According to r2SCAN+rVV10, the reaction O-SiH2(NHtBu)* + O3 → O-SiH(NHtBu)(OOOH)* (oxidant's insertion; following O-H* + SiH2(NHtBu)2 → O-SiH2(NHtBu)* + tBuNH2; the grafted Si is bonded to one O of the surface) on α-cristobalite SiO2(101) with 4.9 single Si-OH groups per nm² (periodic surface cell, 1.63 nm²) has a bond distance of the new Si-O bond in the product state of 1.69 Å and a bond distance of the new H-O bond in the product state of 0.97 Å.

At the r2SCAN+rVV10 level, the reaction Si2Cl6 → SiCl3* + SiCl3* (dissociative adsorption; SiCl3 = trichlorosilyl) on rutile TiO2(110), clean surface (periodic surface cell, 1.15 nm²) (remark: sensitive to the slab's thickness) shows a bond distance of the new Si-O bond in the product state of 1.62 Å and a bond distance of the new Si-Ti bond in the product state of 2.69 Å.